PBEsol run on GeNiPt (100) in Pmmn, slab thickness = 9.8 Å finished: calculated VBM–CBM gap = 0.0 eV
HSE06@PBE run on CdS, (110)-oriented film, approx. thickness 15 Å, Se instead of the outermost S finished: VBM depth below vacuum = 6.3 eV
r2SCAN+D3(BJ) run on Se4SnV in P2/m finished: enthalpy of formation = -0.6 eV atom⁻¹
PBEsol run on fergusonite LuO4Ta in C2/c finished: calculated largest gap near E_F = 3.892 eV, calculated energy of the lowest unoccupied state relative to the highest occupied state = 3.892 eV
WC run on WMoSi4 in Cmme, (110) surface, 3.9 Å film finished: vacuum work function = 5.0 eV
PBE+D3 run on CO4Sn (100) in I-4, slab thickness = 7.3 Å finished: electron affinity (EA) = 5.8 eV
r2SCAN+rVV10 run on BiSbSnTe4 in R3m, Pb incorporated on the Bi sublattice (Pb(Bi)), 1/4 substitution (remark: doubtful: it includes the strain energy of another functional's geometry) finished: substitution energy = -0.2 eV
r²SCAN run on Al3AsNP (11-20) in P3m1, slab thickness = 3.7 Å finished: electron affinity (EA) = 3.7 eV
revPBE run on wurtzite GaP (10-10), slab thickness = 6.7 Å finished: VBM depth below vacuum = 5.2 eV [observed: GaP (F-43m): ionisation energy = 6 eV (approximate)]
PBE run on AlGaIn2N4 in Cm, neutral Al antisite on the In site (Al(In)) (site 1 of 2), 32-atom supercell, referenced to the pure elements finished: defect formation enthalpy ΔH_f = -2.7 eV
PET-MAD-S 1.6 (machine-learned potential) run on CuPt-ordered GaInSb2 (11-20), slab thickness = 9.1 Å finished: surface energy σ = 0.5 J/m^2
r²SCAN run on Ag2GaInTe4 in I-4 finished: isotropic shear modulus μ (Hill approximation) = 16.23 GPa, polycrystalline Young's modulus (Hill) = 43.35 GPa, mixing enthalpy with respect to I-42d AgInTe2 and I-42d AgGaTe2 = 1.654 meV/atom, VRH Poisson's ratio = 0.336, polycrystalline longitudinal elastic wave velocity v_l = 3.352 km s⁻¹, shear sound speed (polycrystalline) = 1.666 km s⁻¹